{"formula": "Ga13Fe4(10-1) surface", "sg": "C2/m", "xc": "DFT-r2SCAN", "remark": "perhaps lowered by a distortion", "surface energy [J/m2]": 1.04}
{"formula": "C15 Cu2Mg(100) surface", "xc": "DFT-r2SCAN", "surface energy [J/m2]": 1.43}
{"formula": "Ga9Ni2Mg3(130) surface", "sg": "Immm", "case": "without spin polarization", "xc": "r2SCAN+rVV10", "surface energy [J/m2]": 1.07}
{"formula": "SnV6O12", "sg": "R-3", "case": "(0001) surface", "xc": "DFT-r2SCAN", "surface energy [J/m2]": 0.93}
{"formula": "Sc3Se2S2", "sg": "C2/m", "case": "(101) surface", "xc": "DFT-PBEsol", "surface energy [J/m2]": 0.60}
{"formula": "Al2Pd5Si(100) surface", "sg": "Pbam", "xc": "DFT-r2SCAN", "surface energy [J/m2]": 1.35}
{"formula": "Al5AgTe8(001) surface", "sg": "P-42m", "xc": "r2SCAN+rVV10", "surface energy [J/m2]": 0.30}
{"formula": "ordered Ba0.75Sr0.25O(100) surface", "sg": "Pm-3m", "xc": "DFT-r2SCAN", "surface energy [J/m2]": 0.41}
{"formula": "WPb15S48(111) surface", "sg": "P1", "xc": "r2SCAN+rVV10", "surface energy [J/m2]": 0.18}
{"formula": "ScLaSrO4(101) surface", "sg": "Cmc21", "xc": "DFT-r2SCAN", "surface energy [J/m2]": 1.06}
{"formula": "Bi7Ni8WY8(101) surface", "sg": "F-43m", "xc": "DFT-r2SCAN", "surface energy [J/m2]": 1.25}
{"formula": "6R-calcium digermanide(10-17) surface", "xc": "r2SCAN+rVV10", "surface energy [J/m2]": 0.87}
{"formula": "half-Heusler MgPtSb", "sg": "F-43m", "case": "(111) surface", "xc": "DFT-r2SCAN", "surface energy [J/m2]": 0.90}
{"formula": "Ru5Ta3B2(210) surface", "sg": "P4/mbm", "xc": "DFT-r2SCAN", "surface energy [J/m2]": 3.22}
{"formula": "ordered HgTe0.75S0.25(100) surface", "sg": "P-4m2", "xc": "DFT-r2SCAN", "surface energy [J/m2]": 0.15}
{"formula": "CuK2AsSe4(001) surface", "sg": "Fddd", "xc": "DFT-r2SCAN", "surface energy [J/m2]": 0.18}